compound, space group, system, functional, a_iso(¹⁹F) [MHz], ¹⁹F axial hyperfine parameter (A∥ − a_iso)/2 [MHz], atomic spin population (Voronoi partitioning) [electrons]
4H-SiC, "P63mc, hexagonal", "As_Si-F_C, 4H polytype, charge +1, spin 1/2, on the hexagonal site of Si and the quasi-cubic site of C, about C1 symmetry, nucleus: F with 2 Si at 1.77 Å, part of the defect, 2.59 Å from the atom with the most spin", DD-PBE0 on HSE06 geometries, 396, 36.2, 0.066